Calculations on Sr5CaO6(010) (space group C2/m) (5.4 Å film) with HSE06 yield a valence band maximum below the vacuum level of 3.42 eV.
Calculations on SbGaS2Te(010) (space group Cc) (9.3 Å film) with r²SCAN yield a valence band maximum below the vacuum level of 5.61 eV.
Calculations on the (001) surface of Ge4Si (space group I41/amd) (14.0 Å film, hydrogen-capped) with r²SCAN yield a valence band maximum below the vacuum level of 4.72 eV.
With r²SCAN, we obtain for CaBi2O4(110) (space group C2/m) (13.3 Å film) a valence band maximum below the vacuum level of 5.83 eV.